| crystal | space group | case | method | remark | result |
|---|---|---|---|---|---|
| amorphous In-Ga-Zn oxide (In:Ga:Zn = 4:2:3) | - | Zn atom (with a share of the trapped electrons; neighbours O at 1.91, 1.91 and 2.11 Å; nearest metal In at 2.70 Å; 3.77 Å from the defect) at interstitial H (charge -1; as a hydroxyl; nearest metals In at 2.4 Å, In at 2.5 Å, Ga at 2.9 Å, Ga at 2.9 Å and In at 3.1 Å) | r2SCAN | such values missed their lab check; a learned potential made the glass; it may ionize in a larger cell; metals trap two of the electrons, and in HSE06 such forms are almost never as stable as charge +1; includes a lasting rearrangement of the glass | C_Q (e²qQ/h) of ⁶⁷Zn -29.0 MHz; asymmetry parameter η of the electric field gradient tensor 0.03 |
| H/Si0.5Ge0.5(100)-(2×1) (one H per dimer atom) + 19.6 O(ads) per nm² | - | cell area 1.23 nm² | r²SCAN+rVV10 | a rebuilt layer, which a real surface needn't reach; one random arrangement of the alloy; this method missed its lab check on level shifts | valence band maximum of the slab's upper half relative to vacuum -5.16 eV; vacuum-referenced CBM projected on the upper half of the slab -3.69 eV |
| H2 Ta1 | Fm-3m, #225 | r²SCAN geometry | LAK + Boltzmann transport with a constant mean free path | the same calculation in r2SCAN missed its lab check | weak-field ordinary Hall coefficient at 295 K -1.71 ×10⁻¹⁰ m³/C |
| hydroxylated α-cristobalite SiO2(101) with 4.9 single silanols per nm² | - | reaction O-Si(OEt)3* + H2O → O-Si(OH)(OEt)2* + EtOH (co-reactant's ligand exchange; following O-H* + Si(OEt)4 → O-Si(OEt)3* + EtOH; the grafted Si is bonded to one O of the surface), surface supercell of 1.63 nm² | rev-vdW-DF2//r²SCAN+rVV10 | r2SCAN+rVV10 missed its lab check on barriers; a higher saddle may lie on the way; the saddle covers only part of the step | Ea (relative to the adsorbed state) 1.26 eV; ETS relative to separated reactants 0.56 eV; backward barrier from the adsorbed products 0.55 eV |
| bare Mo(110) | - | C atom (in C8H10O2Ru; bonded to 2 H, C and Ru; one of 2 alike) of reacted tricarbonyl(2,3-dimethylbutadiene)ruthenium (split into C8H10O2Ru (on Mo) and CO (on Mo)), coverage 0.89 per nm² | RPBE ΔSCF on r²SCAN+rVV10 geometries | not checked against measurements; other products may be lower | core-level C 1s binding-energy shift (relative to C bonded to 2 H, C and Ru in gaseous Ru(dmbd)(CO)3, after adding the adsorbate-free surface's work function) -1.60 eV |
| O-vacancy defect near the interface of an amorphous HfO2 film on amorphous InGaZn4O7 | - | 0.9 Å into the amorphous InGaZn4O7 from interface 2, total charge 0, reaction: the O vacancy + H2 → 2 H on its cations | r2SCAN | one path at one site in one model; more than one step, with one saddle converged; not checked against measurements | ΔETS vs. neutral site + H2(g) 1.03 eV |
| B1 N1 | F-43m, #216 | point defect As_{B} | HSE06 | - | E_ZPL (hole capture, initial charge +1) 3.96 eV; Franck–Condon shift for hole capture at charge +1 1.43 eV; mean phonon energy ħω for hole capture at q = +1 97 meV; lower bound on the HR factor for hole capture at charge +1 14.8; classical hole capture barrier (q = +1) 1.12 eV; emission maximum assuming radiative hole capture by a center of charge +1 2.53 eV |
| electron-attachment-induced cleavage of vapor-phase SF2Br into neutral SF2 and the atomic bromine anion | - | - | CCSD(T)//ωB97X-D3(BJ) | not checked against measurements | thermochemical onset at 0 K -2.85 eV |
| gas-phase dissociative electron attachment e⁻ + SiCl(NHMe) → Si(NHMe)⁻ + Cl | - | - | PBE0-D3(BJ)//ωB97X-D3(BJ) | not checked against measurements; a ground state's spin is unsure | thermochemical onset at 0 K 4.32 eV |
| amorphous In2O3 | - | In atom (bonded to 5 O and 1 H; to 6 O without the defect; 2.18 Å from the defect) at an O vacancy holding one H (charge +1; as H on metal; the missing O was bonded to 3 In; nearest metals In at 2.0 Å, In at 2.2 Å, In at 2.5 Å, In at 3.2 Å and In at 3.7 Å) | r2SCAN | such values missed their lab check, which had only other elements; a learned potential made the glass | ¹¹⁵In quadrupolar coupling constant C_Q -174 MHz; asymmetry parameter η of the electric field gradient tensor 0.50 |
| single Mo adatom on a 1-ML pseudomorphic Zn overlayer on Cu(111) | - | - | r²SCAN+rVV10 | not checked against measurements; functionals disagree on its spin; the added element's arrangement is assumed | Ea for hopping along the fast-diffusion direction 0.079 eV |
| N1 Ti1 | Fm-3m, #225 | uniaxial strain εzz, z ⊥ (111), εxx = εyy = εxy = 0 | r2SCAN | past the first instability in r2SCAN | true stress at 15% elongation 61.3 GPa; true stress at 18% elongation 69.7 GPa; true stress at 21% elongation 77.0 GPa; true stress at 24% elongation 83.3 GPa; true stress at 27% elongation 88.7 GPa; true stress at 30% elongation 93.2 GPa |